Calculated properties

At the r²SCAN level, the (10-10) surface of CaZn7O8 (P3m1) (ending in CaZnO2 over Zn2O2, from the bulk band edges) shows an EA of 2.64 eV.
At the r²SCAN level, a MoSi2-type FeAl2(001) slab (I4/mmm) (terminated by Al over Fe) shows an average surface stress (fxx + fyy)/2 (positive in tension) of 3.0 N/m.
At the r2SCAN with HSE06 band edges level, N_O in Cd2(SO4)(OH)2 (C2/c) (Wyckoff site 8f, x = 0.11, y = 0.42, z = 0.41, optimal growth conditions for forming this defect) shows a defect formation energy ΔHD,q (q = +1, EF = EV) of 2.61 eV, a defect formation energy ΔHD,q (q = 0, EF = EV) of 3.57 eV and a defect formation energy ΔHD,q (q = -1, EF = EV) of 5.90 eV.
According to r2SCAN+rVV10, a Sr3BiN(210) slab (Pm-3m) (terminated by half a layer of SrBi over Sr2N, from the bulk band edges) has an ionisation energy of 2.72 eV.